DFT results

- K2CdO2 (space group Pbcn): an optimally tuned hybrid (PBE-based, with a spin-orbit correction) offset of the lowest direct gap above the band gap, calculated with the optimally tuned hybrid 0.05 eV
- hexagonal Bi2SrO6 (space group P6_3/mcm): an optimally tuned hybrid (PBE-based, with a spin-orbit correction) offset of the lowest direct gap above the band gap, calculated with the optimally tuned hybrid 0.27 eV
- orthorhombic SiAsO3F (space group Pnma): an optimally tuned hybrid (PBE-based, with a spin-orbit correction) offset of the lowest direct gap above the band gap, calculated with the optimally tuned hybrid 0.08 eV
- monoclinic RuPS (space group P2_1/c): an optimally tuned hybrid (PBE-based, with a spin-orbit correction) offset of the lowest direct gap above the band gap, calculated with the optimally tuned hybrid 0.15 eV
- monoclinic ThPbRb2F8 (space group Pm): an optimally tuned hybrid (PBE-based, with a spin-orbit correction) offset of the lowest direct gap above the band gap, calculated with the optimally tuned hybrid 0.17 eV
- Ba3TiS5 (space group I4/mcm): an optimally tuned hybrid (PBE-based, with a spin-orbit correction) offset of the lowest direct gap above the band gap, calculated with the optimally tuned hybrid 0.00 eV
- BaB2S2O10 (space group P3221): an optimally tuned hybrid (PBE-based, with a spin-orbit correction) offset of the lowest direct gap above the band gap, calculated with the optimally tuned hybrid 0.00 eV
- orthorhombic Li2NaF3 (space group Cmc2_1): an optimally tuned hybrid (PBE-based) offset of the lowest direct gap above the band gap, calculated with the optimally tuned hybrid 0.00 eV, tuned fraction of short-range exact exchange 49.6 %, quadratic spread of the Wannier function used to tune the functional 0.59 Å²
- rhombohedral Tl2NaO2F3 (space group R-3m): an optimally tuned hybrid (PBE-based, with a spin-orbit correction) offset of the lowest direct gap above the band gap, calculated with the optimally tuned hybrid 0.00 eV
- β-K2SO4-type Ba2SiO4: an optimally tuned hybrid (PBE-based, with a spin-orbit correction) offset of the lowest direct gap above the band gap, calculated with the optimally tuned hybrid 0.00 eV
- monoclinic TiHf2ScN5 (space group Cm): an optimally tuned hybrid (PBE-based, with a spin-orbit correction) offset of the lowest direct gap above the band gap, calculated with the optimally tuned hybrid 0.27 eV
- orthorhombic GaRbH2 (space group Pnma): an optimally tuned hybrid (PBE-based, with a spin-orbit correction) offset of the lowest direct gap above the band gap, calculated with the optimally tuned hybrid 0.10 eV
- RhTaO4 (space group I41md): an optimally tuned hybrid (PBE-based, with a spin-orbit correction) offset of the lowest direct gap above the band gap, calculated with the optimally tuned hybrid 0.03 eV
- monoclinic LaCO (space group C2/m): an optimally tuned hybrid (PBE-based, with a spin-orbit correction) offset of the lowest direct gap above the band gap, calculated with the optimally tuned hybrid 0.00 eV
- monoclinic Sn5S2I6 (space group C2/m): an optimally tuned hybrid (PBE-based, with a spin-orbit correction) offset of the lowest direct gap above the band gap, calculated with the optimally tuned hybrid 0.02 eV
- monoclinic TaHfO3N (space group P2_1): an optimally tuned hybrid (PBE-based, with a spin-orbit correction) offset of the lowest direct gap above the band gap, calculated with the optimally tuned hybrid 0.00 eV
- trigonal Pa2BaO6 (space group P-3m1): an optimally tuned hybrid (PBE-based, with a spin-orbit correction) offset of the lowest direct gap above the band gap, calculated with the optimally tuned hybrid 0.13 eV
- orthorhombic HgAgTlTeSe (space group Cmc2_1): an optimally tuned hybrid (PBE-based, with a spin-orbit correction) offset of the lowest direct gap above the band gap, calculated with the optimally tuned hybrid 0.27 eV
- orthorhombic N2H8B4O7 (space group Fdd2): an optimally tuned hybrid (PBE-based) offset of the lowest direct gap above the band gap, calculated with the optimally tuned hybrid 0.00 eV, tuned fraction of short-range exact exchange 35.1 %, quadratic spread of the Wannier function used to tune the functional 0.84 Å²
- trigonal BaB2O3F2 (space group P31m): an optimally tuned hybrid (PBE-based, with a spin-orbit correction) offset of the lowest direct gap above the band gap, calculated with the optimally tuned hybrid 0.13 eV
- orthorhombic BiBaO2I (space group Cmcm): an optimally tuned hybrid (PBE-based, with a spin-orbit correction) offset of the lowest direct gap above the band gap, calculated with the optimally tuned hybrid 0.18 eV
- triclinic MgF2·5H2O (space group P-1): an optimally tuned hybrid (PBE-based) offset of the lowest direct gap above the band gap, calculated with the optimally tuned hybrid 0.07 eV, tuned fraction of short-range exact exchange 42.4 %, quadratic spread of the Wannier function used to tune the functional 1.12 Å²
- rhombohedral AsIO6 (space group R-3): an optimally tuned hybrid (PBE-based, with a spin-orbit correction) offset of the lowest direct gap above the band gap, calculated with the optimally tuned hybrid 0.06 eV
- rhombohedral LuI3 (space group R-3): an optimally tuned hybrid (PBE-based, with a spin-orbit correction) offset of the lowest direct gap above the band gap, calculated with the optimally tuned hybrid 0.38 eV
- monoclinic HfTl2F6 (space group C2/c): an optimally tuned hybrid (PBE-based, with a spin-orbit correction) offset of the lowest direct gap above the band gap, calculated with the optimally tuned hybrid 0.06 eV
- rocksalt TlCl: an optimally tuned hybrid (PBE-based, with a spin-orbit correction) offset of the lowest direct gap above the band gap, calculated with the optimally tuned hybrid 0.00 eV
- tetragonal Cu3PS4 (space group I-42m): an optimally tuned hybrid (PBE-based, with a spin-orbit correction) offset of the lowest direct gap above the band gap, calculated with the optimally tuned hybrid 0.10 eV
- monoclinic W3Se2Br12 (space group C2/m): an optimally tuned hybrid (PBE-based, with a spin-orbit correction) offset of the lowest direct gap above the band gap, calculated with the optimally tuned hybrid 0.03 eV
- Lu4Sn3O12 (space group P-1): an optimally tuned hybrid (PBE-based, with a spin-orbit correction) offset of the lowest direct gap above the band gap, calculated with the optimally tuned hybrid 0.09 eV
- tetragonal LuOBr (space group P4/nmm): an optimally tuned hybrid (PBE-based, with a spin-orbit correction) offset of the lowest direct gap above the band gap, calculated with the optimally tuned hybrid 0.00 eV
- příbramite (CuSbSe2): an optimally tuned hybrid (PBE-based, with a spin-orbit correction) offset of the lowest direct gap above the band gap, calculated with the optimally tuned hybrid 0.09 eV
- trigonal AgHoSe2 (space group P3m1), permittivity: PBEsol: an optimally tuned hybrid (PBE-based, from PBEsol's permittivity) (remark: 4f levels left out) offset of the lowest direct gap above the band gap, calculated with the optimally tuned hybrid 0.08 eV, tuned fraction of short-range exact exchange 36.3 %, quadratic spread of the Wannier function used to tune the functional 2.58 Å²